[DFT-LDA] cubic In2Ni6N [Fm-3m], (1 1 1) surface, 13.0 Å thick layer: electron work function = 4.9 eV
[r2SCAN meta-GGA] monoclinic SnIn2CaTe4 [P2/m]: density of electronic states g(E) within roughly 0.4 eV on either side of the Fermi level = 0.421 states/eV per atom
[HSE06 hybrid DFT] monoclinic Al2GaIn3N6 [C2], (1 0 0) surface, 14.9 Å thick layer: surface energy σ = 1.8 J/m²
[r2SCAN meta-GGA] InPdMg3, slab cut parallel to the (001) plane, ≈9-Å-thick layer with the outermost In substituted by Tl, indices in the ordered crystal's lattice basis (remark: doubtful): density of electronic states g(E) within roughly 0.2 eV on either side of the Fermi level = 0.504 states/eV per atom
[r2SCAN meta-GGA] Ru4Ni3 [C2/m]: V/N = 12 Å^3/atom
[r2SCAN meta-GGA] Ti3Sc, slab cut parallel to the (001) plane, thickness ≈ 9 Å, indexed as {0001} in the underlying hexagonal cell, Sn substituted for the outermost Sc: magnetic moment = 0.4 μB/atom
[HSE06 hybrid DFT] rhombohedral Mo3WZr2 [R-3m], neutral W-on-Mo antisite (W_Mo), 24-atom host supercell: density of electronic states g(E) within roughly 0.4 eV on either side of the Fermi level = 0.415 states/eV per atom
[DFT (PBEsol)] Ba2LaRhO6 [Fm-3m], (110) surface, 9.0 Å film: theoretical electronic band gap = 0.0 eV